DFT results

## monoclinic Li₂SnGeSe₃S (#8), under biaxial strain of +0.8% in the (100) plane
PBE0 results
computed direct band gap: 3.012 eV

## orthorhombic ZrTiSi (#46)
PET-MAD-S 1.6 (machine-learned potential) results
bulk modulus B: 115 GPa